Calculated properties

| Crystal | Symmetry | System | Theory | Result |
|---|---|---|---|---|
| Mg$_{2}$Zn$_{3}$Te$_{5}$ (100) | I$\bar{4}$m2, No. 119 | 4.4 Å film | HSE12 | IP 6.30 eV |
| Al$_{3}$GaS$_{4}$Se$_{2}$ | Cm, No. 8 | - | DFT (PBEsol) | isotropic shear modulus μ (Hill approximation) 19.30 GPa; E$_{Hill}$ 47.34 GPa; highest zone-center phonon frequency of the computed cell 486.8 cm⁻¹; mixing energy relative to Ga$_{2}$S$_{2}$Se and Al$_{2}$S$_{2}$Se in the I41md structure 1.039 meV atom⁻¹; isotropic Poisson ratio (VRH) 0.227; polycrystalline longitudinal sound velocity 4.262 km/s |
| Ta$_{4}$MoCr | P4/mmm, No. 123 | neutral point defect Ta$_{Mo}$, 24-atom cell | DFT-LDA | electronic density of states near the Fermi level (within about 0.4 eV) 1.090 states/eV per atom |
| SrTiSi$_{2}$O$_{7}$ | Cmcm, No. 63 | point defect Sn$_{Si}$, 1 in 8 | hybrid DFT (HSE06) | unit-cell parameter a 5.344 Å; b-axis length 14.86 Å; c 7.142 Å; ΔV/V (per-atom volumes) 2.508 % |